Computed values

MoReS₄ (Pm)
functional: HSE06+D3(BJ)
mean electron mass: 1.17 electron masses

PbSn₂S₂Se (Cmc2₁)
functional: HISS
mean electron mass: 0.30 electron masses

Zn₂SnS₄ (P-42m)
functional: r2SCAN
mean electron mass: 0.23 electron masses

KLaHfZrO₆ (Cm)
functional: PBEsol
mean electron mass: 0.57 electron masses

C3NH5Br (P-1), sheet, 2 layers
functional: r²SCAN+rVV10
remark: doubtful
mean electron mass: 2.73 electron masses

Ag₃AuIn₄O₈ (R-3m)
functional: PBEsol
mean electron mass: 0.94 electron masses

KRhSe₂ (P-3m1)
functional: LDA
mean electron mass: 0.32 electron masses

BiAsSe₃ (R3m)
functional: r²SCAN+rVV10
mean electron mass: 0.21 electron masses

TeAsCl (P3m1), sheet, 1 layer
functional: LDA
mean electron mass: 0.15 electron masses

ThTlAuSeS₂ (Cmcm)
functional: WC
remark: doubtful
mean electron mass: 0.50 electron masses

Rb₂MgSnTe₄ (I-42m)
functional: HLE17
mean electron mass: 0.58 electron masses

ScGa2F9 (P-3m1)
functional: LDA
mean electron mass: 0.56 electron masses

Li₄SSe (P4/mmm)
functional: LDA
mean electron mass: 0.38 electron masses

BaAlSnH (P3m1)
functional: LDA
mean electron mass: 0.33 electron masses

InGa₅TeSe₅ (Cm)
functional: r²SCAN+rVV10
mean electron mass: 0.14 electron masses

GaB₂P₂Sb (P3m1)
functional: LDA
remark: doubtful: the gap is so narrow that the bands may be inverted
mean electron mass: 0.33 electron masses

Li2AgAsS4 (I-42m)
functional: PBEsol
mean electron mass: 0.49 electron masses

Sn₈Se₅S₃ (P1)
functional: r²SCAN+rVV10
mean electron mass: 0.21 electron masses

ZnGeSbP (I2₁2₁2₁)
functional: mBEEF
mean electron mass: 0.05 electron masses

TaNb₃O₁₀ (Pm)
functional: r2SCAN
remark: doubtful
mean electron mass: 0.78 electron masses

H₃OBr (R3m)
functional: HSE06+D3
mean electron mass: 0.38 electron masses

Cd₄SSe₂Te (Amm2)
functional: HSE12
mean electron mass: 0.13 electron masses

Sc₄TeSe₅ (C2)
functional: PBEsol
remark: doubtful
mean electron mass: 1.15 electron masses

Al₂Se₂Te (I4₁md)
functional: HSE06
mean electron mass: 0.41 electron masses